First-principles data

crystal & system & theory & remark & out-of-plane electric field in the film (negative if it opposes the polarization) [MV/cm] \\
\hline
Ru/o-HfO$_{2}$/Ru stack in short circuit ((111)-oriented Pca2_1 film, (0001)-oriented metal) & monodomain layer 8 cation planes thick, abrupt junctions, hcp Ru strained to be commensurate with it, P taken as the difference from cubic fluorite & r2SCAN+rVV10 & not checked against measurements & 1.2 \\